Calculated properties

Task: estimate the r2SCAN result for hexagonal RbMo3S3 [P63/m, #176].
Answer: daylight through a 10 nm film 49 %, width of hyperbolic range 0.49 eV and mean interband ε2 from 800 to 2500 nm 0.11

Q: What does r2SCAN+U give for AlCrSbO6 [P42nm]?
A: The mean Bader charge (Al) is 2.60 e, the mean Bader charge (Cr) is 2.14 e, the mean Bader charge (Sb) is 3.11 e and the mean Bader charge (O) is -1.31 e.

Q: What does r2SCAN+rVV10 give for orthorhombic BNH2F2 [Cmc21, #36]?
A: The field gradient Vzz (F) is 14.7 ×10²¹ V/m² and the field gradient's asymmetry (F) is 0.07.

Task: estimate the r2SCAN result for monoclinic Ca5C2Se [Cm, #8].
Answer: field gradient Vzz (Se) 4.09 ×10²¹ V/m² and field gradient's asymmetry (Se) 0.74

Task: estimate the r2SCAN+U shifted to the HSE06 gap result for tetragonal VWO4 [I41md, #109].
Answer: refractive index at long wavelengths 2.68, electronic permittivity 7.17, refractive index at 589 nm 2.28, birefringence at long wavelengths 0.149, birefringence at 589 nm 0.405 and onset of direct absorption at 1 per μm 1.01 eV

Task: estimate the r2SCAN result for monoclinic LuRhF7 [P21, #4].
Answer: formation energy -2.88 eV/atom

Q: What does r2SCAN+rVV10 give for orthorhombic Y5Ir2Te2 [Cmce, #64]?
A: The magnetisation is 0.050 T and the spin polarisation at Fermi level is 16 %.

Q: What does r2SCAN give for tetragonal Ca3AgGa2 [P4/mmm, #123]?
A: The mean Bader charge (Ca) is 1.31 e, the mean Bader charge (Ag) is -1.28 e and the mean Bader charge (Ga) is -1.33 e.

Task: estimate the r2SCAN result for tetragonal Fe2Rh5ZnB2 [P4/mbm, #127].
Answer: formation energy -0.36 eV/atom

Task: estimate the r2SCAN + SOC result for monoclinic Tl2Cu2ZrS4 [C2/m, #12].
Answer: valence spin splitting 0.00 meV, valence spin splitting coefficient α 0.00 eV Å, conduction spin splitting 0.00 meV and conduction spin splitting coefficient α 0.00 eV Å

Task: estimate the r2SCAN result for Mg3Ni2In7 [Cmmm].
Answer: wavelength (dip in reflectance) 500 nm and reflectance (dip in reflectance) 69 %

Task: estimate the r2SCAN result for orthorhombic ScTaPd2Sn2 [Pmn21, #31].
Answer: bulk over shear modulus 2.21, longitudinal sound speed 4.78 km/s, transverse sound speed 2.54 km/s, mean sound speed 2.84 km/s, Debye temperature 308 K and minimum lattice thermal conductivity 0.73 W/(m K)